{"compound": "CsPt3Pb", "space_group": "Pmmn", "method": "DFT-r2SCAN", "volume per atom [Å3/atom]": 28}
{"compound": "FeScSi2O7", "space_group": "C2", "method": "r²SCAN+U", "volume per atom [Å3/atom]": 11}